Simulation summary

| Compound | Symmetry | Method | Result |
|---|---|---|---|
| CsSeO3F | P21/c | r2SCAN meta-GGA | m* of holes at 14° from the normal to (001) 38 m_0; b-axis hole mass m$_h$,b 49 m_0 |
| Cs$_4$S$_5$Sb$_2$ | Cm, No. 8 | r2SCAN+rVV10 | hole mass 5° off the bc-plane normal 2.3 m_0; b-axis hole mass m$_h$,b 4.2 m_0; hole effective mass at 5° from the c axis 6.4 m_0 |
| Br$_4$ClH$_3$K$_8$ | R$\bar{3}$m, No. 166 | r2SCAN+rVV10 | m* of holes parallel to the (001) plane 22 m_0 |
| MnS (manganese sulfide) | Amm2, No. 38 | r2SCAN meta-GGA | hole effective mass along a 0.48 m_0; m$_h$* (∥ c) 5.0 m_0; b-axis hole mass m$_h$,b 20 m_0 |